4H-SiC (space group P63mc), Tc on Si's site, 4H polytype, charge 0, spin 1/2, on the quasi-cubic site of Si, about C1 symmetry, nucleus: C with 3 Si at 1.87 to 1.89 Å and 1 Tc at 1.97 Å, 1.97 Å from the atom with the most spin, mean of 2 alike
functional: r2SCAN on HSE06 geometries
remark: in a test radical the isotropic part was over 25% off the all-electron value
isotropic HFCC for ¹³C: -9.18 MHz
b(¹³C) (where A∥ = a + 2b): 2.09 MHz

cubic carbon (space group Fd3̄m, cubic), (V_C + O_C) complex, charge +1, spin 1/2, about Cs symmetry, nucleus: C with 3 C at 1.49 to 1.51 Å, with the most spin, mean of 2 alike
functional: HSE06 hybrid DFT
remark: may be spin-contaminated
isotropic HFCC for ¹³C: 203 MHz
b(¹³C) (where A∥ = a + 2b): 62.2 MHz
local spin population from Voronoi analysis: 0.594 electrons
spin-up minus spin-down s occupation in the atom's PAW sphere: 0.039 electrons
site-projected net spin of p character (PAW sphere): 0.344 electrons